rev-vdW-DF2 predicts that CH3-precovered (7.1 nm⁻²), Al-terminated Al3Ti(110) with adsorbed TiCl4 (A = 1.4 nm²) (remark: the layer has a lower arrangement that the search missed; the layer is metastable) has a maximum Ti-Cl bond length within the adsorbate of 2.19 Å.